r2SCAN+rVV10 gives a suspended 5-cation-layer-thick membrane cut parallel to the (010) plane of polar orthorhombic HfO2 (Pmn2_1) (clean slab, indexed to a 3.4 × 5.1 × 3.8 Å bulk cell) (remark: the same calculation in HSE06 missed its lab check; the k-mesh can miss a band edge) an ionisation energy (from the bulk band edge, face with the higher vacuum level) of 8.43 eV and an ionisation energy (from the bulk band edge, face with the lower vacuum level) of 7.77 eV. r2SCAN+rVV10 gives a polar o-phase (Pca21) ZrO2 (110) film with 8 layers of metal ions and vacuum on both sides (polar axis: c, adsorbed HCl: 3 per face, cell area: 37 Å²) (remark: the same calculation in HSE06 missed its lab check; sensitive to the arrangement of H; the k-mesh can miss a band edge) an ionisation energy (from the bulk band edge, mean of both faces) of 8.66 eV. r2SCAN+rVV10 predicts that a free-standing (111) film of 3 cation layers cut from monoclinic (P21/c) Hf0.5Zr0.5O2 (Hf and Zr in alternate planes, in-plane lattice relaxed, with areas as cut, bare) (remark: not checked against measurements; the k-mesh can miss a band edge) has an ionisation energy (mean of both faces) of 7.22 eV, an electron affinity (mean of both faces) of 2.81 eV and a calculated band gap (counting any surface states) of 4.40 eV.